Computed values

Task: estimate the HSE06 hybrid DFT result for the Co interstitial (Co_i) in c-silicon (charge 0, spin 1/2, about D3d symmetry, nucleus: Si with 4 Si at 2.35 to 2.36 Å, 7.05 Å from the atom with the most spin, mean of 12 alike) (remark: not HSE06's ground state; the isotropic part lacks core polarization).
Answer: principal ²⁹Si hyperfine value (smallest in size) 0.92 MHz, principal ²⁹Si hyperfine value (middle in size) 1.11 MHz and principal ²⁹Si hyperfine value (largest in size) 1.15 MHz